We ran transition-state theory on HSE06-D3(BJ)//r²SCAN+rVV10 on H2 adsorbed on a full inhibitor layer of octylphosphonic acid (bound by OctPO3H2 + OH* → PC8H18O3* + H2O; 4.1 per nm²) on a-SiO₂ (4.1 OH/nm²) (A = 1.45 nm², P = 10 Pa) (remark: r2SCAN+rVV10 missed its lab check on layers' densities and losses; one patch of a glass that a learned potential made; the reference surface relaxed to a lower form; the slab has a lower form) and found that its lg θ_eq for molecular adsorption at 250 °C, with no reactions considered is -8.5.